Within DFT-PBEsol, hcp Y is found to have a mean density of states in a window of roughly ±0.2 eV centred on EF of 1.943 states/eV per atom, a mean Fermi speed of 2.592 10⁵ m/s, a shear modulus (VRH average) of 26.69 GPa, a Young's modulus E in the Hill approximation of 66.15 GPa, an elastic constant C11 of 76.80 GPa and an elastic constant C12 of 23.53 GPa. Experiment gives it a shear modulus of 25.5 GPa (α), a Young's modulus of 66.3 GPa (derived from other measured elastic data), a C11 of 77.9 GPa (hexagonal, single crystal, 298 K, adiabatic) and a C12 of 28.5 GPa (single crystal, 300 K).

Within DFT (LDA), rock-salt LaSb (under biaxial strain of -3% in the (001) plane, other dimensions fixed) is found to have a mean density of states in a window of roughly ±0.2 eV centred on EF of 0.178 states/eV per atom, a mean Fermi speed of 5.688 10⁵ m/s, a strain energy per atom of 35.53 meV/atom and an average in-plane normal stress (+ tensile, − compressive) of -6.220 GPa.

Within LAK, YAg2Sn [Fm-3m, no. 225] (at the lattice parameters of YPd2Sn) is found to have a mean density of states in a window of roughly ±0.2 eV centred on EF of 0.276 states/eV per atom.

In2NAs [P-4m2, no. 115] was studied in DFT-PBEsol, where its mean density of states in a window of roughly ±0.2 eV centred on EF equals 0.152 states/eV per atom, its shear modulus (VRH average) equals 26.10 GPa, its Young's modulus E in the Hill approximation equals 70.87 GPa, its elastic constant C11 equals 117.9 GPa, its elastic constant C12 equals 63.72 GPa and its elastic constant C13 equals 70.14 GPa.

B2 MgAg [Pm-3m, no. 221] was studied in DFT-PBE, where its mean density of states in a window of roughly ±0.2 eV centred on EF equals 0.288 states/eV per atom, its mean Fermi speed equals 12.63 10⁵ m/s, its directionally averaged bare plasma frequency equals 8.418 eV and its orientation-averaged ρλ product equals 9.263 10⁻¹⁶ Ω m².

Within DFT-PBE, ZrTa2C3 [Immm, no. 71] is found to have a mean density of states in a window of roughly ±0.2 eV centred on EF of 0.295 states/eV per atom.

Within DFT (r2SCAN), Ti2Ag [I4/mmm, no. 139] (under biaxial strain of +3% in the (001) plane, other dimensions fixed) is found to have a mean density of states in a window of roughly ±0.2 eV centred on EF of 0.536 states/eV per atom, a mean Fermi speed of 3.864 10⁵ m/s, a directionally averaged bare plasma frequency of 3.689 eV, an ωp (basal plane) of 3.458 eV, an unscreened plasma frequency along c of 4.113 eV and an orientation-averaged ρλ product of 16.48 10⁻¹⁶ Ω m².

Be [P6_3/mmc, no. 194] was studied in AM05, where its mean density of states in a window of roughly ±0.2 eV centred on EF equals 0.076 states/eV per atom, its directionally averaged bare plasma frequency equals 5.824 eV, its ωp (basal plane) equals 6.221 eV, its unscreened plasma frequency along c equals 4.936 eV, its orientation-averaged ρλ product equals 18.28 10⁻¹⁶ Ω m² and its basal-plane ρλ equals 16.41 10⁻¹⁶ Ω m².

Within WC, TaWN [P3m1, no. 156] is found to have a mean density of states in a window of roughly ±0.2 eV centred on EF of 0.572 states/eV per atom and a mean Fermi speed of 6.418 10⁵ m/s.

Within DFT (r2SCAN), B2 RuAl [Pm-3m] is found to have a mean density of states in a window of roughly ±0.2 eV centred on EF of 0.766 states/eV per atom and a mean Fermi speed of 5.745 10⁵ m/s.

AlB2-type ZrB2 (biaxially strained by -1% in the (10-10) plane) was studied in DFT (r2SCAN), where its mean density of states in a window of roughly ±0.2 eV centred on EF equals 0.099 states/eV per atom, its strain energy per atom equals 3.958 meV/atom and its average in-plane normal stress (+ tensile, − compressive) equals -6.293 GPa.

D022 TiAl3 (pressure: 3 GPa) was studied in DFT-PBEsol, where its mean density of states in a window of roughly ±0.2 eV centred on EF equals 0.422 states/eV per atom, its mean Fermi speed equals 4.687 10⁵ m/s, its shear modulus (VRH average) equals 98.50 GPa, its Young's modulus E in the Hill approximation equals 233.5 GPa, its elastic constant C11 equals 217.9 GPa and its elastic constant C12 equals 101.5 GPa. As measured, TiAl3 (tI8, I4/mmm) at ambient pressure has a shear modulus of 93 GPa (polycrystal, average of single-crystal constants). As measured, TiAl3 (tetragonal, I4/mmm) at ambient pressure has a C11 of 217.7 GPa (single crystal) and a C12 of 57.7 GPa (single crystal). As measured, TiAl3 (I4/mmm) at ambient pressure has a Young's modulus of 215 GPa.

W2RuAl5 [P4/mmm, no. 123] was studied in DFT-PBE, where its mean density of states in a window of roughly ±0.2 eV centred on EF equals 0.555 states/eV per atom.

Within DFT (r2SCAN), LaAuGe [P6_3mc, no. 186] (under biaxial strain of +1.5% in the (0001) plane, other dimensions fixed) (remark: doubtful) is found to have a mean density of states in a window of roughly ±0.2 eV centred on EF of 0.151 states/eV per atom.

Within DFT-PBE, W2Mo [I4/mmm, no. 139] is found to have a mean density of states in a window of roughly ±0.2 eV centred on EF of 0.516 states/eV per atom and a mean Fermi speed of 7.245 10⁵ m/s.

VWCS [R3m] was studied in DFT-PBE, where its mean density of states in a window of roughly ±0.2 eV centred on EF equals 0.756 states/eV per atom and its mean Fermi speed equals 3.505 10⁵ m/s.